Computed values

| compound | space group | functional | result |
|---|---|---|---|
| Sc2AsSe | R-3m | r2SCAN | in-plane ρλ product 13.93 10⁻¹⁶ Ω m²; out-of-plane (c-axis) ρλ product 18.28 10⁻¹⁶ Ω m² |
| AuCuZn | P3m1 | r2SCAN | in-plane ρλ product 8.348 10⁻¹⁶ Ω m²; out-of-plane (c-axis) ρλ product 8.681 10⁻¹⁶ Ω m² |
| YVB4 | P6/mmm | PBEsol | in-plane ρλ product 13.45 10⁻¹⁶ Ω m²; out-of-plane (c-axis) ρλ product 33.10 10⁻¹⁶ Ω m²; VRH Poisson's ratio 0.129; vL (polycrystal) 9.857 km s⁻¹; polycrystalline transverse sound velocity 6.435 km s⁻¹; Debye temperature derived from elastic moduli 992.7 K |
| MoRu2 | I4/mmm | PBEsol | in-plane ρλ product 4.000 10⁻¹⁶ Ω m²; out-of-plane (c-axis) ρλ product 5.206 10⁻¹⁶ Ω m² |
| TaIr | I4_1/amd | r2SCAN | in-plane ρλ product 11.47 10⁻¹⁶ Ω m²; out-of-plane (c-axis) ρλ product 12.19 10⁻¹⁶ Ω m² |
| HfTiCN | R3m | PBEsol | in-plane ρλ product 9.618 10⁻¹⁶ Ω m²; out-of-plane (c-axis) ρλ product 9.084 10⁻¹⁶ Ω m² |
| La2SnN | R-3m | PBEsol | in-plane ρλ product 17.48 10⁻¹⁶ Ω m²; VRH Poisson's ratio 0.314; vL (polycrystal) 4.114 km s⁻¹; polycrystalline transverse sound velocity 2.142 km s⁻¹; Debye temperature derived from elastic moduli 246.1 K |
| V2Ru | P-3m1 | PBEsol | in-plane ρλ product 11.38 10⁻¹⁶ Ω m²; out-of-plane (c-axis) ρλ product 9.530 10⁻¹⁶ Ω m²; VRH Poisson's ratio 0.306; vL (polycrystal) 6.875 km s⁻¹; polycrystalline transverse sound velocity 3.632 km s⁻¹; Debye temperature derived from elastic moduli 514.6 K |